Compound & Space group & System & Functional & Remark & Energy of substitution [eV] \\
\hline
Au2Nb & P6/mmm, hexagonal & cadmium-for-niobium substitution, 1-in-9 replacement & optB88-vdW & doubtful: it includes the strain energy of another functional's geometry & 0.97 \\
Pt3Mo7W2 & Pm, monoclinic & hafnium-for-tungsten substitution (site 2 of 2), 1-in-4 replacement & PBEsol & - & -0.57 \\
A15 AlMo3 & - & magnesium-for-aluminum substitution, 1-in-8 replacement & PBEsol & - & 1.89 \\
WHfSi & Pnma, orthorhombic & scandium-for-hafnium substitution, 1-in-8 replacement & SevenNet-0 (machine-learned potential) & - & 0.12 \\
Zr5Ge3 & P63/mcm & Sn substituting for Zr (8-fold site), 1 in 20 & r2SCAN & - & 2.39 \\
CuIr4Y2P3 & P-4m2, tetragonal & sulfur-for-phosphorus substitution (4-fold site), 1-in-12 replacement & HSE06 & doubtful: it includes the strain energy of another functional's geometry & 1.09 \\
A15 PtNb3 & Pm-3n, cubic & nickel-for-platinum substitution, 1-in-8 replacement & PBEsol & - & 1.41 \\
D0c AlPt3 & - & tantalum-for-platinum substitution (site 1 of 2), 1-in-24 replacement & r2SCAN & - & -0.43 \\
tetradymite-type Bi2Te2Se & R-3m & Br substituting for Te, 1 in 14 & HSE06+D3(BJ) & - & -0.19 \\
Cu3AsS4 & P-43m, cubic & iridium-for-copper substitution, 1-in-12 replacement & r2SCAN & - & 1.31 \\
MgScNb2N4 & P2/m & O substituting for N (next to 2 Mg, 3 Nb and 1 Sc), 1 in 16 & AM05 & doubtful: it includes the strain energy of another functional's geometry & -2.13 \\
AlCu3Ag4 & R3m, rhombohedral & palladium-for-silver substitution (site 1 of 4), 1-in-16 replacement & vdW-DF3-opt1 & doubtful: it includes the strain energy of another functional's geometry & -0.44 \\
weberite-type GaAg2MgF7 & - & bromine-for-fluorine substitution (next to 1 Ga), 1-in-28 replacement & PBEsol & - & 1.60 \\
SnAg2Se3 & Fdd2, orthorhombic & sodium-for-silver substitution (site 1 of 3), 1-in-8 replacement & PET-OMat-S (machine-learned potential) & - & -1.53 \\
ZnCu2SiSe3Te & Cm, monoclinic & magnesium-for-copper substitution, 1-in-8 replacement & PBEsol & doubtful & -0.77 \\
BiSn3Pd4Ba2 & C222, orthorhombic & gallium-for-tin substitution (5-fold site), 1-in-9 replacement & r2SCAN & - & 0.06 \\
NbMo3Fe8 & P3m1 & Ni substituting for Fe (site 4 of 4), 1 in 24 & HSE06 & doubtful: it includes the strain energy of another functional's geometry & -0.37 \\
VZr2NaF11 & C2/m, monoclinic & chlorine-for-fluorine substitution (site 4 of 5), 1-in-22 replacement & rMS-RPBEl & doubtful: it includes the strain energy of another functional's geometry & 2.67 \\
Pd3Se2 & Cmcm, orthorhombic & bromine-for-selenium substitution (8-fold site), 1-in-12 replacement & r2SCAN & - & 0.36 \\
L10 IrNb & - & tungsten-for-iridium substitution, 1-in-16 replacement & r2SCAN & doubtful & 2.02 \\
Al2ZrSc9 & P4/mmm, tetragonal & indium-for-aluminum substitution, 1-in-4 replacement & PBEsol & - & -0.27 \\
wolframite-type TaScO4 & P2/c, monoclinic & lutetium-for-tantalum substitution, 1-in-4 replacement & HSE06 & - & 4.77 \\
PtSTe & Pm & Sb substituting for Te (site 1 of 4), 1 in 8 & rev-vdW-DF2 & doubtful: it includes the strain energy of another functional's geometry & 0.00 \\
Y2FeZnC & P4/mmm & Cu substituting for Fe, 1 in 6 & HSE06 & - & -0.40 \\
PtIr6Fe & P4/mmm, tetragonal & cobalt-for-iridium substitution (next to 2 Fe, 8 Ir and 2 Pt), 1-in-24 replacement & HSE06 & - & -0.36 \\
ZnCN2 & C2 & Zr substituting for Zn, 1 in 8 & PET-OMat-S+D3(BJ) (machine-learned potential) & - & -0.63 \\
GeS2 & I-42d, tetragonal & ruthenium-for-germanium substitution, 1-in-10 replacement & r2SCAN & - & 1.45 \\
Sc2Ir & Fd-3m & Co substituting for Ir, 1 in 8 & AM05 & doubtful: it includes the strain energy of another functional's geometry & 1.45 \\
LN-type TiZnO3 & - & iridium-for-zinc substitution, 1-in-8 replacement & HSE06 & doubtful: it includes the strain energy of another functional's geometry & 4.16 \\
InRh3Mg2 & P4/mmm, tetragonal & aluminum-for-indium substitution, 1-in-4 replacement & r2SCAN+SOC & - & -1.07 \\
SrCaGaSi & Amm2 & Sc substituting for Ca, 1 in 7 & r2SCAN & - & 0.23 \\
chalcopyrite-type SnZnSb2 & - & niobium-for-tin substitution, 1-in-8 replacement & PBEsol & doubtful & 1.94 \\